r2SCAN+rVV10 run on film of cubic Mo(110) on orthorhombic NiSi(001) finished: work of separation = 4.17 J/m², shortest distance across = 2.42 Å, contact potential = 0.0913 eV
r2SCAN+rVV10 run on film of orthorhombic InBr(010) on orthorhombic GeS(100) finished: work of separation = 0.366 J/m², shortest distance across = 3.37 Å, interface dipole = 0.0372 eV
r2SCAN+rVV10 run on P63/mmc GaS(0001) on C2/m AlNbO4(110), fit 2 finished: work of separation = 0.355 J/m², shortest distance across = 2.79 Å, interface dipole = -0.340 eV
r2SCAN+rVV10 run on film of trigonal MgBr2(0001) on orthorhombic P(010) finished: work of separation = 0.230 J/m², shortest distance across = 3.61 Å, interface dipole = -0.111 eV
r2SCAN+rVV10 run on Fd-3m MgAl2O4(110) on F-43m AlAs(110) finished: work of separation = 1.59 J/m², shortest distance across = 1.81 Å, interface dipole = -1.54 eV
r2SCAN+rVV10 run on film of cubic Na2O(111) on trigonal MgBr2(0001) finished: work of separation = 0.205 J/m², shortest distance across = 3.39 Å, interface dipole = -0.0263 eV
r2SCAN+rVV10 run on film of cubic Nb(110) on cubic Cu(111) finished: work of separation = 3.83 J/m², shortest distance across = 2.54 Å, contact potential = -0.240 eV
r2SCAN+rVV10 run on Cmc21 BaMgF4(010) on Cmcm BaZnOS(010) finished: work of separation = 0.394 J/m², shortest distance across = 2.71 Å, interface dipole = -0.685 eV
r2SCAN+rVV10 run on film of tetragonal IrO2(100) on tetragonal HfO2(100) (remark: this method failed a lab check: work of separation) finished: work of separation = 2.21 J/m²
r2SCAN+rVV10 run on film of tetragonal Gd2BiO2(001) on cubic CaS(100), coincidence cell 2 (remark: this method failed a lab check: work of separation) finished: work of separation = 0.374 J/m²
r2SCAN+rVV10 run on P63/mmc Ru(0001) on P63/mmc Re(0001), fit 2 finished: work of separation = 5.39 J/m², shortest distance across = 2.48 Å, contact potential = -0.0341 eV
r2SCAN+rVV10 run on film of cubic KH(100) on orthorhombic Bi2Al4O9(001) finished: work of separation = 0.802 J/m², shortest distance across = 1.96 Å, interface dipole = -0.814 eV
r2SCAN+rVV10 run on film of tetragonal LaOCl(001) on tetragonal Cu2ZnGeTe4(001) finished: work of separation = 0.436 J/m², shortest distance across = 2.43 Å, interface dipole = -0.00870 eV
r2SCAN+rVV10 run on film of rhombohedral AlF3(01-12) on HfO2(001) (Pbca) finished: work of separation = 0.990 J/m², shortest distance across = 1.88 Å, interface dipole = 1.11 eV
r2SCAN+rVV10 run on R-3m La2GeI2(0001) on P-421m BaS3(101) finished: work of separation = 0.215 J/m², shortest distance across = 3.43 Å, interface dipole = 0.115 eV
r2SCAN+rVV10 run on Cu3Au(111) on HfO2(001) (tetragonal zirconia structure) (remark: this method failed a lab check: a work of adhesion's change between two substrates) finished: work of separation = 0.790 J/m², work of adhesion (at most twice the metal's surface energy) = 0.788 J/m², contact angle = 121 degrees
r2SCAN+rVV10 run on film of trigonal MgBr2(0001) on rhombohedral KPrO2(0001) finished: work of separation = 0.169 J/m², shortest distance across = 3.53 Å, interface dipole = 0.280 eV
r2SCAN+rVV10 run on film of cubic NaCl(100) on tetragonal PrSF(001), coincidence cell 2 finished: work of separation = 0.220 J/m², shortest distance across = 3.10 Å, interface dipole = -0.659 eV
r2SCAN+rVV10 run on Pbcn Mo2C(101) on P-3m1 La2O3(01-11) (remark: this method failed a lab check: work of separation) finished: work of separation = 1.90 J/m²
r2SCAN+rVV10 run on Sc(0001) on LiF(110) (rock salt structure) (remark: this method failed a lab check: a work of adhesion's change between two substrates) finished: work of separation = 0.870 J/m², work of adhesion (at most twice the metal's surface energy) = 0.874 J/m², contact angle = 115 degrees
r2SCAN+rVV10 run on film of TiO2(110) (P42/mnm) on tetragonal ScVO4(101), coincidence cell 3 finished: work of separation = 0.745 J/m², shortest distance across = 1.91 Å, interface dipole = 0.745 eV
r2SCAN+rVV10 run on film of hexagonal Nb2GaC(0001) on orthorhombic MgSiN2(010) (remark: this method failed a lab check: work of separation) finished: work of separation = 3.02 J/m²
r2SCAN+rVV10 run on P63/mmc BN(0001) on P-3m1 CaMg2N2(0001) finished: work of separation = 0.477 J/m², shortest distance across = 1.51 Å, interface dipole = 0.477 eV
r2SCAN+rVV10 run on P63mc CdS(11-20) on Pmc21 ScAlN2(010) [wurtzite (10-10)], fit 2 finished: work of separation = 1.34 J/m², shortest distance across = 2.14 Å, interface dipole = 1.85 eV
r2SCAN+rVV10 run on film of cubic LiI(100) on tetragonal ZnIn2Se4(001), coincidence cell 2 finished: work of separation = 0.531 J/m², shortest distance across = 2.48 Å, interface dipole = -0.572 eV
r2SCAN+rVV10 run on film of orthorhombic Pd2B(101) on cubic ZnGa2O4(111) (remark: this method failed a lab check: work of separation) finished: work of separation = 2.13 J/m²
r2SCAN+rVV10 run on P63/mmc C(0001) on P6/mmm ScB2(10-11) finished: work of separation = 0.474 J/m², shortest distance across = 2.99 Å, contact potential = 0.621 eV
r2SCAN+rVV10 run on film of cubic PbSe(110) on rhombohedral GeTe(11-20), coincidence cell 2 finished: work of separation = 0.416 J/m², shortest distance across = 2.56 Å, interface dipole = -0.327 eV
r2SCAN+rVV10 run on Pm-3m HoHg(111) on P63mc AlN(10-10), fit 2 (remark: this method failed a lab check: work of separation) finished: work of separation = 2.21 J/m²
r2SCAN+rVV10 run on Fm-3m ZrC(100) on R3m GeTe(11-20) (remark: this method failed a lab check: work of separation) finished: work of separation = 1.23 J/m²
r2SCAN+rVV10 run on film of cubic Cu(110) on hexagonal NiAs(10-10) finished: work of separation = 2.51 J/m², shortest distance across = 2.45 Å, contact potential = -0.514 eV
r2SCAN+rVV10 run on Hf(0001)/K-terminated KMgF3(001) (cubic perovskite type) (remark: this method failed a lab check: a work of adhesion's change between two substrates) finished: work of separation = 0.440 J/m², work of adhesion (at most twice the metal's surface energy) = 0.444 J/m², contact angle = 143 degrees